Computed values

At the PBEsol ΔSCF on r2SCAN+rVV10 geometries level, a surface Pt atom (bonded to 9 Pt, and to O of the adsorbate; level with the adsorbate-free surface's top heavy atom; one of 2 alike) beside the adsorbed product of the step OMe* → O* + CH3* (earlier: OMe is adsorbed alone) on pristine platinum (111) substrate (coverage 0.94 per nm²) (remark: the program warned about the relaxation's electronic state; the product may have lower forms) shows a Pt 4f7/2 binding energy (referenced to the Fermi level, calibrated to one measured line) of 71.25 eV and a XPS chemical shift of Pt 4f7/2 from the substrate component of 0.19 eV.